DFT results

- LiMg2Ga3 (Cmmm), compare: mixture: BEEF-vdW formation energy calculated with the BEEF-vdW functional -0.181 eV/atom, BEEF-vdW ensemble spread in E_form 0.044 eV/atom, spread in the energy relative to the mixture of competing phases 33 meV atom⁻¹, fraction of the ensemble in which it is lower in energy than the mixture of competing phases 50 %
- BaRu2Sb2 (I4/mmm), compare: mixture: BEEF-vdW formation energy calculated with the BEEF-vdW functional -0.417 eV/atom, BEEF-vdW ensemble spread in E_form 0.101 eV/atom, spread in the energy relative to the mixture of competing phases 59 meV atom⁻¹, fraction of the ensemble in which it is lower in energy than the mixture of competing phases 18 %